crystal; system; method; remark; cation ⟨q_Bader⟩ in cation layer 1 [e]; cation ⟨q_Bader⟩ in cation layer 2 [e]; cation ⟨q_Bader⟩ in cation layer 3 [e]; cation ⟨q_Bader⟩ in cation layer 4 [e]; cation ⟨q_Bader⟩ in cation layer 5 [e]; cation ⟨q_Bader⟩ in cation layer 6 [e]
shorted metal-ferroelectric-metal structure of Pca2_1 HfO2(001) with N-terminated TiN(111) as top and bottom electrodes; 8 cation planes thick, rock-salt TiN strained to fit the film, abrupt single-domain model, polarization counted from cubic fluorite, planes counted from the interface that the polarization points away from; r2SCAN+rVV10; "not checked against measurements; an electrode reconstructed"; 2.61; 2.65; 2.65; 2.65; 2.65; 2.66
shorted thin-film capacitor of wurtzite-structured Al0.67Sc0.33N(0001) with Ti-terminated TiN(111) as top and bottom electrodes; 8 cation planes thick, ordered alloy with zigzag chains of the rarer cation, rock-salt TiN strained to fit the film, single domain, with Ga in place of all the outermost cations at its top interface, polarized toward the top interface, planes counted from the interface that the polarization points away from; r2SCAN+rVV10; "not checked against measurements; the electrode is strained by up to 5.6%; an interface reacted"; 2.15; 2.24; 2.24; 2.24; 2.24; 2.24
orthorhombic (Pca2_1) Hf0.5Zr0.5O2(001) ferroelectric capacitor with Mo(110) electrodes at zero bias; 8 cation planes thick, ordered alloy, bcc Mo strained to fit the film, single domain, polarization counted from cubic fluorite, with In in place of all the outermost cations and 1/2 O removed for each outermost cation at its top interface, polarized away from the top interface, planes counted from the interface that the polarization points away from; r2SCAN+rVV10; "not checked against measurements; an interface reacted"; 1.37; 2.66; 2.67; 2.67; 2.67; 2.67